Crystal	Case	Theory	Remark	Result
(001)-oriented polar orthorhombic Hf<sub>0.5</sub>Zr<sub>0.5</sub>O<sub>2</sub> (space group Pca2_1) between short-circuited nitrogen-terminated TiN(111) electrodes	8 cation planes thick, ordered alloy, rock-salt TiN strained to fit the film, abrupt single-domain model, polarization counted from cubic fluorite, with 1/2 O added for each outermost cation at its top interface	LDA on r²SCAN+rVV10 geometries	not checked against measurements; an electrode reconstructed	interface-averaged electron Schottky barrier in the up-polarized state minus that in the down-polarized state -1.23 eV; energy difference between polarization states (up minus down) 1.22 J/m2
polar orthorhombic Hf<sub>0.5</sub>Zr<sub>0.5</sub>O<sub>2</sub>(111) thin film (space group Pca2_1) with iridium (111) top and bottom electrodes shorted together	6 cation planes thick, ordered alloy, fcc Ir strained to fit the film, abrupt single-domain model, polarization counted from cubic fluorite, with 1/2 O added and 1/2 H added for each outermost cation at its top interface	PBEsol on r²SCAN+rVV10 geometries	not checked against measurements	interface-averaged electron Schottky barrier in the up-polarized state minus that in the down-polarized state 0.11 eV; energy difference between polarization states (up minus down) -0.28 J/m2
capacitor at V = 0 (film: wurtzite AlN (0001), both electrodes: TiN (111) with Ti termination)	8 cation planes thick, rock-salt TiN strained to fit the film, abrupt single-domain model, with 1/3 N added for each outermost cation at its top interface	PBEsol on r²SCAN+rVV10 geometries	not checked against measurements	interface-averaged electron Schottky barrier in the up-polarized state minus that in the down-polarized state -0.11 eV; energy difference between polarization states (up minus down) -1.68 J/m2
polar o-phase (Pca21) Hf<sub>0.5</sub>Zr<sub>0.5</sub>O<sub>2</sub>(001) with RuAl(110) top and bottom contacts shorted together	8 cation planes thick, ordered alloy, CsCl-type RuAl strained to fit the film, abrupt single-domain model, polarization counted from cubic fluorite, with 1/2 N added for each outermost cation at its top interface	TASK on r²SCAN+rVV10 geometries	not checked against measurements	interface-averaged electron Schottky barrier in the up-polarized state minus that in the down-polarized state -0.24 eV